Calculated properties

According to r2SCAN, ordered Mg0.25Zn0.75S0.25Se0.75 (space group Pm) ((001) biaxial strain, ε = +2%) has a hole conductivity effective mass (directional harmonic mean) of 0.371 m_e, an energy difference ΔE with respect to the unstrained lattice of 3.893 meV per atom and a mean biaxial stress (tension positive) of 1.371 GPa. At the SevenNet-l3i5 (machine-learned potential) level, Na6Se2O8FCl (space group Fm-3m) shows a min. optical phonon freq. at Γ (imag. as negative) of 54.81 cm⁻¹.